Simulation summary

Formula	System	Functional	Remark	Result
(2×2)-O/Ru(0001) (0.25 ML, hcp hollow)	surface Ru atom (bonded to 9 Ru, and to O of the adsorbate; 1.2 Å below the adsorbate-free surface's top heavy atom) beside intact adsorbed EtOH, at a coverage of 0.99/nm²	PBEsol ΔSCF on r2SCAN+rVV10 geometries	-	core-level Ru 3d5/2 binding energy (from the Fermi level, calibrated to one measured line) 279.76 eV; core-level Ru 3d5/2 binding-energy shift (relative to the substrate's own line) -0.24 eV
bare RuAl(110)	surface Ru atom (bonded to 6 Al and 4 Ru, and to Si and Cl of the adsorbate; 0.2 Å above the adsorbate-free surface's top heavy atom) beside reacted SiMe3Cl (split into C2H6Si (on Ru), CH3 (on Ru) and Cl (on Al and Ru)), coverage 1.00 per nm²	PBEsol ΔSCF on r2SCAN+rVV10 geometries	its lab check passed, but had no case like this; its calibration, in a metal, may not carry over; other products may be lower	core-level Ru 3d5/2 binding energy (from the Fermi level, calibrated to one measured line) 278.95 eV